First-principles data

CuZn$_2$Te$_2$I (space group #156)
functional: DFT-HSE06
calculated E$_g$: 2.21 eV